First-principles data

We ran DFT-r2SCAN on Mo1 Na1 O6 P1 (Fddd) and found that its electron self-trapping energy is 0.97 eV, its depth of the self-trapped electron's level is 2.06 eV and its depth of the level of an electron self-trapped on Mo is 2.06 eV. We ran PET-MAD on La2 Sb1(001) surface (I4/mmm) and found that its adsorption energy of whole CH4 by a learned potential, which relaxed the structures is -0.31 eV and its energy of CH4's fragments side by side by a learned potential, which relaxed the structures is 0.71 eV. We ran DFT-PBEsol on Al3GaSb4 (thickness 1.45 um, dopant conc. 1E+15 cm-3) and found that its energy above the binaries is 3.1 meV per atom. We ran r²SCAN+rVV10 on Li1 Nb1 Te2 (P6_3/mmc) and found that its calculated least direct gap is 1.04 eV.